| Compound | Symmetry | Case | Method | Remark | Result |
|---|---|---|---|---|---|
| wurtzite GaN | P63mc | Ge on Ga's site next to a vacancy of Ga, net spin 2 μB at charge 0 and 1 μB at charge -1 | DFT (r2SCAN) | such energies were too low in their lab check | vertical emission energy if radiative (electron capture at charge 0) 0.99 eV; vertical photoionization energy (electron release from charge -1) 1.73 eV; vertical emission energy if radiative (hole capture at charge -1) 0.64 eV; vertical photoionization energy (hole release from charge 0) 1.38 eV |
| ferroelectric orthorhombic hafnium dioxide | - | substitutional tungsten on the hafnium site, total magnetization (μB): 0 for q = +2, 1 for q = +1 | hybrid DFT (HSE06) | such energies were too low in their lab check | vertical emission energy if radiative (electron capture at charge +2) 2.11 eV; vertical photoionization energy (electron release from charge +1) 4.06 eV; vertical emission energy if radiative (hole capture at charge +1) 2.03 eV; vertical photoionization energy (hole release from charge +2) 3.98 eV |
| diamond cubic elemental silicon | - | substitutional germanium impurity complexed with a substitutional zinc impurity, total magnetization (μB): 2 for q = 0, 1 for q = -1 | hybrid DFT (HSE06) | the spin is unsure; such energies were too low in their lab check | vertical emission energy if radiative (electron capture at charge 0) 0.70 eV; vertical photoionization energy (hole release from charge 0) 0.44 eV |